| Crystal | Space group | Functional | Result |
|---|---|---|---|
| LiTiTe2 | #164 | r²SCAN | elastic modulus c11 79.0 GPa; elastic modulus c12 27.3 GPa; elastic modulus c13 21.7 GPa; elastic modulus c33 62.6 GPa; elastic modulus c44 28.3 GPa; elastic modulus c14 1.2 GPa |
| AgPd2Te6 | #12 | r2SCAN+rVV10 | n(Ag 4d) per atom summed over filled states 9.8; normalized first moment of the occupied Ag 4d projected density of states about E_F -4.66 eV; n(Pd 4d) per atom summed over filled states 9.1; normalized first moment of the occupied Pd 4d projected density of states about E_F -3.76 eV; n(Te 5s) per atom summed over filled states 1.9; normalized first moment of the occupied Te 5s projected density of states about E_F -11.55 eV |